Formula; Functional; Intrinsic carrier conc. (T = 900 K) [per cm³]
cubic cesium potassium antimonide; HSE06 + SOC; 3.7e+15